Simulation summary

Y2WCrSi2C (Cm, #8) by r2SCAN -> number of electrons in occupied 4d states per Y atom 2.1, number of electrons in occupied 5d states per W atom 5.0, tungsten 5d band centre (filled states only, Fermi level at zero) -2.82 eV, number of electrons in occupied 3d states per Cr atom 5.1, chromium 3d band centre (filled states only, Fermi level at zero) -2.04 eV, number of electrons in occupied 3p states per Si atom 3.0